Calculated properties

MgO in Fm-3m, Sc on Mg's site next to a vacancy of O, charge +1; r²SCAN; average net Bader charge of 4 oxygen atoms at a distance of 2.3 Å from the defect centre -1.61 e; average net Bader charge of 4 magnesium atoms at a distance of 2.4 Å from the defect centre 1.63 e; average Bader charge of 4 O atoms 3.2 Å from the defect center (lower-valued of 2 types at that distance) -1.68 e; q_Bader(O) for one atom 3.2 Å from the defect center (higher of 2 distinct values at this distance) -1.60 e; average net Bader charge of 4 magnesium atoms at a distance of 3.2 Å from the defect centre 1.66 e; Bader charge of one O atom 3.8 Å from the defect center -1.68 e